Calculated properties

Task: estimate the GGA-PBEsol result for Al₃CuAg₄(1 1 0) surface in P2/m, no. 10 (12.3 Å thick layer).
Answer: WF 4.6 eV

Task: estimate the HSE06 result for WNbTa₂C₃(112̄0) surface in R3m, no. 160 (7.7 Å thick layer).
Answer: WF 4.0 eV

Q: What does r²SCAN give for Al₃Zr₅(1 0 1) surface in I4/mcm, no. 140 (7.2 Å thick layer)?
A: The WF is 3.8 eV.
Experimentally, Al3Zr5 (phase not stated) has a work function of 3 eV (1550 K, approximate).

Task: estimate the HSE06 result for the (10-10) surface of MgAu4Zn2Al in R-3m (5.2 Å film).
Answer: WF 4.5 eV

Q: What does r²SCAN give for Al₅Ni₂RhRu₂(1 1 0) surface in P4mm, no. 99 (8.4 Å thick layer)?
A: The WF is 4.8 eV.

Task: estimate the HSE06 result for GaMn₂Ge(1 1 0) surface in I4mm, no. 107 (7.7 Å thick layer).
Answer: WF 4.3 eV

Q: What does HSE06 give for Ru₅Sc₆Ge(0 0 1) surface in Immm, no. 71 (13.5 Å thick layer)?
A: The WF is 4.0 eV.

Task: estimate the LDA result for the (010) surface of Y2Ni2Sn in Immm (11.1 Å film).
Answer: WF 4.1 eV

Q: What does TM give for the (10-10) surface of HCoO2 in R-3m (5.8 Å film)?
A: The WF is 5.8 eV.

Task: estimate the WC result for Cu₂Au₃(1 1 0) surface in I4/mmm, no. 139 (4.0 Å thick layer).
Answer: WF 5.0 eV

Task: estimate the MS0 result for a freestanding sheet of PoBiBr in P3m1, no. 156 (number of layers: 3) (remark: doubtful: the k-mesh, or the interpolation on it, may be too coarse).
Answer: WF 3.7 eV

Q: What does r²SCAN+rVV10 give for the (10-10) surface of TiAl2 in P63/mmc (13.2 Å film)?
A: The WF is 4.1 eV.

Task: estimate the GGA-PBEsol result for CoFeSi(101̄0) surface in P6̄2m, no. 189 (20.3 Å thick layer).
Answer: WF 4.7 eV

Q: What does GGA-PBEsol give for Sn₂Al₂La₃(1 0 0) surface in Immm, no. 71 (11.0 Å thick layer)?
A: The WF is 3.6 eV.

Task: estimate the r²SCAN+SOC result for the (11-20) surface of La2AuZnSi2 in P-6m2 (8.5 Å film).
Answer: WF 3.6 eV

Task: estimate the HSE06 result for a (110) film of BaCd (about 9 Å thick, with Y for the outermost Ba).
Answer: WF 3.4 eV

Task: estimate the GGA-PBEsol result for ScCaB₄(112̄0) surface in P6/mmm, no. 191 (4.8 Å thick layer).
Answer: WF 3.3 eV

Q: What does r²SCAN give for the (100) surface of VFePtPd in I-4m2 (3.8 Å film)?
A: The WF is 4.5 eV.

Task: estimate the GGA-PBEsol result for ordered Hf₀.₅Zr₀.₅Ag(1 1 0) surface in P4mm, no. 99 (4.8 Å thick layer).
Answer: WF 4.2 eV

Task: estimate the HISS result for V₃C(0 1 0) surface in Pnma, no. 62 (16.4 Å thick layer).
Answer: WF 3.9 eV

Q: What does GGA-PBEsol give for a (101̄0) surface slab of PdGdSb (roughly 8 angstroms thick)?
A: The WF is 4.5 eV.

Task: estimate the r²SCAN+rVV10 result for a sheet of Zr2TiMoSe8 in C2/m (1 layer).
Answer: WF 5.4 eV

Q: What does vdW-DF-cx give for NiCaSiGe₂(1 0 0) surface in I4mm, no. 107 (8.4 Å thick layer)?
A: The WF is 4.2 eV.

Task: estimate the HSE06 result for the (001) surface of Ti3Nb2C4 in C2/m (19.6 Å film).
Answer: WF 3.4 eV

Task: estimate the HSE06 result for the (010) surface of Ca2YAu3 in Cmmm (15.2 Å film).
Answer: WF 2.9 eV

Q: What does GGA-PBEsol give for a (101) surface slab of Pb₂AlHf₅ (thickness ~7 Å, Ge replacing the outermost Pb atoms)?
A: The WF is 3.7 eV.

Q: What does MGGAC give for a (100) film of CaRuCuSi2 (about 8 Å thick)?
A: The WF is 4.0 eV.

Q: What does HSE06 give for Al₃FeMn₂(1 1 0) surface in P4/mmm, no. 123 (4.0 Å thick layer) (remark: doubtful)?
A: The WF is 4.5 eV.

Task: estimate the HSE06 result for the (110) surface of TiTa2NbC4 in P4/mmm (6.6 Å film).
Answer: WF 3.4 eV

Q: What does GGA-PBEsol give for the (0001) surface of Cr3Fe in R-3m (5.6 Å film) (remark: doubtful)?
A: The WF is 4.0 eV.

Task: estimate the r²SCAN result for NiIrScY(1 1 0) surface in F4̄3m, no. 216 (6.9 Å thick layer).
Answer: WF 3.6 eV

Task: estimate the GGA-PBEsol result for CoZrGe(1 0 0) surface in P4/nmm, no. 129 (9.5 Å thick layer).
Answer: WF 3.9 eV